Simulation summary

compound & symmetry & case & method & remark & result \\
\hline
Ca₂Pt₂Al & C2/c & (001) face, a half layer of Al termination above Ca & r2SCAN & - & mean surface energy 1.20 J/m²; mean tensile surface stress averaged over directions 1.3 N/m \\
indium(III) telluride & I4₁md & V_Te & HSE06 & further charges may be stable & transition level above valence band (+2/0) 0.37 eV; transition level below conduction band (+2/0) 1.54 eV; transition level above valence band (0/-2) 1.42 eV; transition level below conduction band (0/-2) 0.50 eV \\
Mg₄Ag₃ & I4/mmm & (103) face, Ag termination above Mg, Mg, Ag and Mg & r2SCAN & - & work function 3.87 eV \\
TlLuTe₂ & R3̄m & V_Tl & HSE06 & - & transition level above valence band (0/-1) 0.00 eV; transition level below conduction band (0/-1) 0.96 eV \\
Bi₂Mg₄O₉ & P3̄c1 & self-trapped electron & r2SCAN & no self-trapped carrier was found & trapping energy 0.00 eV \\
V0.5Ru0.5O2 & Pmma & random alloy & r²SCAN+U & - & volume 10.2 Å³ per atom \\
V₂IrB₂ & Pnnm & v_V⁰, at (0.32, 0.87, 0), Wyckoff 4g, in the V-rich regime & r2SCAN & - & defect formation energy 3.04 eV \\
inverse spinel magnesium gallate & Imma & Al_Mg & HSE06 & - & transition level above valence band (+1/0) 4.51 eV; transition level below conduction band (+1/0) 0.04 eV \\
HfIrSn & P6̄2m & (101̄0) face, Hf termination above Ir & r2SCAN & - & surface energy 1.70 J/m² \\
keutschite (AgCu₂AsS₄) & - & As_Cu, at the chemical potential limit most favorable to the defect & r²SCAN with HSE06 band edges & further charges may be stable & formation energy with Fermi level in mid gap 2.01 eV \\
SrPb & Cmcm & (110) face, Sr termination above Pb & r2SCAN & - & surface energy 0.70 J/m² \\
GaN & P63mc & Br migration by the interstitial mechanism, wurtzite, charge +1 & HSE06 & In r2SCAN a form with the displaced host atom further from the guest, or the host further rearranged, lies up to 0.2 eV below the lowest compact form & migration barrier (within the (0 0 1) plane) 1.28 eV \\
Hf₃Fe₂Si₃ & Cmcm & (001) face, HfSi termination above Hf & r2SCAN & - & work function 3.89 eV \\
double perovskite Ca₂FeOsO₆ & P2₁/c & (101̄) face, a half layer of O termination above a half layer of O, O, Ca₂FeOs, O, 2 O, 2 O and O & r²SCAN+U & - & moment within spheres of topmost atoms (Fe) 3.17 μB; moment within spheres of topmost atoms (Os) 0.66 μB \\
BaNiO₂ & Cmcm & V_Ni & r²SCAN with HSE06 band edges & further charges may be stable & emission width at 300 K (electron capture at charge -1) 0.39 eV \\
hexagonal Li3P & P63/mmc & (10-11) surface, ending in Li over 2 Li & r2SCAN & - & calculated gap at face 1.10 eV \\
Y₃MgRuIr₂Zn₂ & Amm2 & (031) face, Zn termination above Y & r2SCAN & - & work function 3.00 eV \\
YFe₂B₂ & I4/mmm & (101) face, B termination above Fe & r2SCAN & - & outer atoms move out from slab middle (B) -0.23 Å \\
Zr₆CN & P3̄1c & (101̄0) face, a half layer of Zr₄N₂ termination above Zr₄C & r2SCAN & - & outer atoms move out from slab middle (N) -1.15 Å \\
yttrium oxyfluoride & P2₁/c & Mg_Y & r²SCAN with HSE06 band edges & - & transition level above valence band (0/-1) 1.21 eV; transition level below conduction band (0/-1) 5.45 eV \\
ordered Ba₀.₅Ca₁.₅Zn & P4mm & (100) face, BaCaZn termination above Ca₂Zn and, on the other side, Ca₂Zn termination above BaCaZn & r2SCAN & - & mean surface energy 0.70 J/m²; mean tensile surface stress averaged over directions 0.2 N/m \\
PrVGe3 & P63/mmc & (0001) surface, ending in V over PrGe3 & r2SCAN & - & work function 3.34 eV \\
Al4C2SeS & I-4 & F on Se's site & r²SCAN with HSE06 band edges & - & transition level above valence band (+1/0) 2.24 eV; transition level below conduction band (+1/0) 0.04 eV \\
ordered CdTe₀.₈₇₅Se₀.₁₂₅ & F4̄3m & In_Cd, atomic position 16e: 0.13, 0.13, 0.13 & r²SCAN+rVV10 with HSE06 band edges & - & transition level above valence band (+1/0) 1.38 eV; transition level below conduction band (+1/0) 0.01 eV \\
β-Si3N4 & P63/m & B on Si's site next to interstitial O & HSE06 & B_Si–O_i can rearrange into a lower defect & net spin moment (charge -1) 0 μB \\
Ag₄P₂S₇ & C2/c & (111̄) face, Ag termination above S & r2SCAN & - & tensile surface stress averaged over directions -0.4 N/m \\
NbS₂Cl₂ & C2/m & (001) face, S termination above 2 Cl, S and 2 Nb & r²SCAN+rVV10 & - & outer atoms move out from slab middle (S) 0.02 Å \\
CuIn₀.₃₇₅Al₀.₆₂₅S₂ & I4̄2d & random alloy & r2SCAN & - & mixing energy 9.2 meV/atom; interaction parameter 0.157 eV per shared site; density 4.02 g/cm³; volume above Vegard's law 0.0 % \\
ordered InAs₀.₅P₀.₅ & I4̄2d & Mg_In & DD-RSH-CAM & - & transition level above valence band (0/-1) 0.03 eV; transition level below conduction band (0/-1) 0.94 eV \\
Cu2ZnSiTe3S & Cm & F on S's site & r²SCAN with HSE06 band edges & - & transition level above valence band (+1/-1) 0.83 eV; transition level below conduction band (+1/-1) 0.27 eV \\
orthorhombic lanthanum tantalate & - & N_O, Wyckoff 4a (0, 0.47, 0.39), at the chemical potential limit that most favors the defect & r²SCAN with HSE06 band edges & The perfect crystal gains by a distortion that a defect or a carrier set off in another calculation, so it is probably unstable at 0 K, and these numbers are for the undistorted form & formation energy with Fermi level at valence band top (charge +3) -3.72 eV; formation energy with Fermi level at valence band top (charge +2) -2.49 eV; formation energy with Fermi level at valence band top (charge 0) 2.29 eV; formation energy with Fermi level at valence band top (charge -1) 4.07 eV \\
Cr₃GaN & P4̄m2 & (110) face, a half layer of Cr termination above CrGaN & r2SCAN & - & tensile surface stress averaged over directions 1.1 N/m \\